Computed values

At the r2SCAN+rVV10 level, Na2Sr2HgPo2Te [R-3m] shows a net moment of 0.00 μB per atom.

According to RPBE, HfNiGe (210) [Pnma] has an adsorption energy of C by RPBE of 2.26 eV.

According to DFT (r2SCAN), GeAs (germanium arsenide) [C2/m] has a bulk modulus of 21 GPa.

At the hybrid DFT (HSE06) level, RhCuAs [Pnma] shows a calculated band gap of 0.00 eV.